DFT results

bare Ir(111), adsorbed product of the step Cu(acac)2 → Cu(acac)* + acac*, coverage 0.98 per nm² | r2SCAN on r2SCAN+rVV10 geometries (remark: the product may have lower forms) | WF after adsorption: 3.82 eV